Calculated properties

compound & system & method & remark & result \\
\hline
gaseous Ti(NH2) & name: amidotitanium & binary-encounter-Bethe (BEB) theory on Hartree-Fock orbitals with an ωB97M-V threshold & not checked against measurements; Hartree-Fock's electronic state may differ from DFT's & peak electron-impact TICS 7.49 Å²; electron energy at the ionization cross section maximum 61 eV \\
gaseous SiH2(NCO) & name: dihydrido(isocyanato)silicon & binary-encounter-Bethe (BEB) theory on Hartree-Fock orbitals with an ωB97M-V threshold & not checked against measurements & peak electron-impact TICS 7.76 Å²; electron energy at the ionization cross section maximum 78 eV \\
gaseous (CH2SiH2)2 & name: 1,3-disilacyclobutane & binary-encounter-Bethe (BEB) theory on Hartree-Fock orbitals with an ωB97M-V threshold & - & peak electron-impact TICS 13.0 Å² \\
gaseous Si(nPr)Cl & name: chloro(propyl)silicon & binary-encounter-Bethe (BEB) theory on Hartree-Fock orbitals with an ωB97M-V threshold & not checked against measurements & peak electron-impact TICS 14.6 Å²; electron energy at the ionization cross section maximum 68 eV \\
gaseous CS & name: carbon monosulfide & binary-encounter-Bethe (BEB) theory on Hartree-Fock orbitals with an ωB97M-V threshold & - & peak electron-impact TICS 5.32 Å² \\
gaseous GaMe2(SiMe3) & name: dimethyl(trimethylsilyl)gallium & binary-encounter-Bethe (BEB) theory on Hartree-Fock orbitals with an ωB97M-V threshold & not checked against measurements & peak electron-impact TICS 21.4 Å²; electron energy at the ionization cross section maximum 70 eV \\
gaseous Ti(SiH3)Cl3 & name: trichloro(silyl)titanium & binary-encounter-Bethe (BEB) theory on Hartree-Fock orbitals with an ωB97M-V threshold & not checked against measurements; Hartree-Fock's electronic state may differ from DFT's & peak electron-impact TICS 16.1 Å²; electron energy at the ionization cross section maximum 70 eV \\
gaseous WHF & name: fluorohydridotungsten & binary-encounter-Bethe (BEB) theory on Hartree-Fock orbitals with an ωB97M-V threshold & not checked against measurements; Hartree-Fock's electronic state may differ from DFT's & peak electron-impact TICS 6.67 Å²; electron energy at the ionization cross section maximum 76 eV \\
gaseous MgF(OH) & name: fluoro(hydroxo)magnesium & binary-encounter-Bethe (BEB) theory on Hartree-Fock orbitals with an ωB97M-V threshold & not checked against measurements & peak electron-impact TICS 5.27 Å²; electron energy at the ionization cross section maximum 90 eV \\
gaseous CoF3 & name: cobalt trifluoride & binary-encounter-Bethe (BEB) theory on Hartree-Fock orbitals with an ωB97M-V threshold & not checked against measurements; Hartree-Fock's electronic state may differ from DFT's & peak electron-impact TICS 5.38 Å²; electron energy at the ionization cross section maximum 130 eV \\
gaseous ReO2Cl3 & name: trichlorodioxorhenium & binary-encounter-Bethe (BEB) theory on Hartree-Fock orbitals with an ωB97M-V threshold & not checked against measurements; Hartree-Fock's electronic state may differ from DFT's & peak electron-impact TICS 14.4 Å²; electron energy at the ionization cross section maximum 82 eV \\
gaseous TiCl2(NEt2) & name: dichloro(diethylamido)titanium & binary-encounter-Bethe (BEB) theory on Hartree-Fock orbitals with an ωB97M-V threshold & not checked against measurements; Hartree-Fock's electronic state may differ from DFT's & peak electron-impact TICS 21.5 Å²; electron energy at the ionization cross section maximum 76 eV \\
gaseous Pd(allyl)H & name: (allyl)hydridopalladium & binary-encounter-Bethe (BEB) theory on Hartree-Fock orbitals with an ωB97M-V threshold & not checked against measurements; Hartree-Fock's electronic state may differ from DFT's & peak electron-impact TICS 13.1 Å²; electron energy at the ionization cross section maximum 78 eV \\
gaseous FeOF & name: fluorooxoiron & binary-encounter-Bethe (BEB) theory on Hartree-Fock orbitals with an ωB97M-V threshold & not checked against measurements; its ionization threshold is unsure; Hartree-Fock's electronic state may differ from DFT's; a ground state's spin is unsure & peak electron-impact TICS 5.14 Å²; electron energy at the ionization cross section maximum 118 eV \\
gaseous InCl(AsH3) & name: (arsine)chloroindium & binary-encounter-Bethe (BEB) theory on Hartree-Fock orbitals with an ωB97M-V threshold & not checked against measurements & peak electron-impact TICS 12.8 Å²; electron energy at the ionization cross section maximum 63 eV \\
gaseous Hf(NCO)3 & name: tris(isocyanato)hafnium & binary-encounter-Bethe (BEB) theory on Hartree-Fock orbitals with an ωB97M-V threshold & not checked against measurements; Hartree-Fock's electronic state may differ from DFT's & peak electron-impact TICS 15.5 Å²; electron energy at the ionization cross section maximum 91 eV \\